| crystal | space group | system | method | calculated VBM–CBM gap [eV] |
|---|---|---|---|---|
| Ag6Cu | R-3, No. 148 | (11-20) surface, thickness t = 7.5 Å | PBEsol | 0.00 |
| ZrOHBr | R3m | - | evGW@r2SCAN | 5.29 |
| Ta4V4Ga3Ge | P2/m | - | PBEsol | 0.00 |
| FePtNi | - | (100) thin film, thickness ≈ 8 Å, indices referred to the ordered cell | r2SCAN | 0.00 |
| BeCd4S5 | I-4, No. 82 | - | evGW0@r2SCAN | 2.80 |
| Nb5Pt4Cu | P4/mmm, No. 123 | (110) surface, thickness t = 5.9 Å | HSE06 | 0.00 |
| Cu3Ga | Pm-3m, No. 221 | - | PBEsol | 0.00 |
| Pb2SnSSe2 | Imm2 | - | r2SCAN | 0.15 |